Q: What does DFT (PBEsol) give for Sr4SeS3 (space group Cmmm)?
A: The transverse speed of sound in a polycrystal is 2.886 km/s and the elastic Debye temperature is 315.6 K.